DFT results

[B3PW91] triclinic PdO2F2 (space group P-1, #2), +2.4% biaxial strain in the (100) plane: calculated band gap = 2.41 eV
[r2SCAN] Fe5Ru4Si3 (space group Imm2), on the lattice of Fe5Co4Si3: calculated band gap = 0.00 eV